Calculated properties

## Cl6InK3 (#225), pressure: 3 GPa
DFT-r2SCAN results
mean electron mass: 0.50 electron masses

## Sr2CaTi3O9 (P4/mmm), at 3 GPa
AM05 results
mean electron mass: 0.52 electron masses

## BaGeO3 (#38)
DFT-PBEsol results
mean electron mass: 0.23 electron masses

## Br4CuGa (#12)
DFT (LDA) results
mean electron mass: 0.89 electron masses

## O6Pb2SnZr (#25), -0.5% biaxial strain parallel to (001)
optB88-vdW results
mean electron mass: 0.49 electron masses

## NbO4Sc (#65), sheared by +4.5% between the [001] and [100] axes
DFT-PBEsol results
mean electron mass: 0.82 electron masses

## 27R-CSi, -0.5% biaxial strain parallel to (0001)
GFN1-xTB (tight binding) results
mean electron mass: 0.57 electron masses
measured: unstrained CSi (α, P63mc): electron mass 0.6 m_e (averaged effective mass)

## CdMgO6Sn2 (#146), -0.5% biaxial strain parallel to (0001)
DFT-PBEsol results
mean electron mass: 0.23 electron masses

## C (#227), -1% biaxial strain parallel to (001)
DFT-r2SCAN results
mean electron mass: 0.38 electron masses
measured: unstrained C (diamond, Fd-3m): electron mass 0.386 m_e (single crystal, conductivity, time-resolved cyclotron resonance)

## β-P4S5
rev-vdW-DF2 results
remark: doubtful
mean electron mass: 0.80 electron masses

## I6Mg2Pb (#160), -2.4% strain along the [0001] axis, no transverse cell relaxation
PBE+D3(BJ) results
mean electron mass: 0.57 electron masses

## PbZnGeSe4 (I-4)
DFT-PBEsol results
mean electron mass: 0.75 electron masses